When Mg8AgAu2 (Immm) is calculated with r²SCAN, the spectral extent of optical hyperbolicity is 0.00 eV and the average interband contribution to Im(ε) in the 800–2500 nm range is 37. We ran r²SCAN on Y6ZnSn2 (P-62m) and found that its calculated E_gap is 0.00 eV.